First-principles data

At the optPBE-vdW level, Sb2Se2Te (#160) shows a ΔH_f of -0.23 eV atom⁻¹.

According to TPSS, Ir5WV4 (#123) (remark: doubtful: it includes the strain energy of another functional's geometry) has a ΔH_f of -0.45 eV atom⁻¹.

At the r²SCAN level, Co4Ta3Ge4 (#71) shows a ΔH_f of -0.22 eV atom⁻¹.

According to TASK, ordered Pb3Sn2Se2Te0.5S2.5 (#6) (remark: doubtful) has an electron effective mass m* of 0.52 mₑ.

At the r²SCAN level, CaWO3 (P21/c) (remark: doubtful: it includes the strain energy of another functional's geometry) shows a ΔH_f of -2.35 eV atom⁻¹.

According to MS2, Sn2CdO2I2 (#12) (remark: doubtful: it includes the strain energy of another functional's geometry) has a ΔH_f of -1.02 eV atom⁻¹.

At the HSE06 level, Ir4Mg2SrSi4 (#121) (uniaxial strain ε = -3% along [100]) shows a theoretical VBM–CBM gap of 0.00 eV.

At the MACE-MPA-0 (machine-learned potential) level, GaCo4Ni3 (#123) (remark: without LO-TO splitting) shows a highest Γ-point phonon frequency of 246 1/cm.

At the PBEsol+DMFT level, Co4Pd (#12) shows a max. long-lived d moment (PM state) of 1.200 μB, a largest instantaneous d-shell magnetic moment of 1.753 μB and an effective mass enhancement of 3.052.

According to MACE-MPA-0+D3(BJ) (machine-learned potential), YSeCl (#59) has a frequency of the lowest Γ-point optical mode (negative values denote imaginary frequencies) of 51.73 1/cm.

According to EV93, Pb2MgSe3 (Immm) (+3% biaxial strain in the (001) plane) has an electron effective mass m* of 0.23 mₑ.

According to HSEsol, In4AlP4Sb (Imm2) (at 2 GPa) has a theoretical direct gap E_g,dir of 1.072 eV and a median optical transition energy of 4.647 eV.